thermal ALD of Ru on Ru(0001) from Ru(CH2CHCH2)2(cod), then O2, then H2 (doses: 10 Pa for 2 s then 100 Pa for 10 s then 100 Pa for 10 s, with 5 s purges, cod: 1,5-cyclooctadiene) was studied in a mean-field microkinetic model on optB88-vdW//rev-vdW-DF2 (worse than guessing on published processes) (remark: this model missed its lab check; the model has no sink for the precursor's carbon, so any that stays limits growth; no growth of Ru, with solid RuO2 favoured; that may be false, as this functional puts deposition too far uphill), where its net Ru growth per cycle (100 °C) equals 0.00 atoms/nm².